Computed values

Ta3TiW4 (space group #123) was studied in DFT-PBEsol, where its average volume per atom equals 16 Å³ per atom.